DFT results

compound  symmetry  functional  lattice constant a [Å]  lattice constant b [Å]  lattice constant c [Å]
Ag3PSe4  Pmn21  DFT-PBEsol  7.837  7.267  6.539